Computed values

Within HSE, triclinic C2H7N11 [P-1] is found to have a calculated minimum vertical gap between the valence and conduction bands of 4.74 eV and a calculated Eg (with SOC) of 4.74 eV.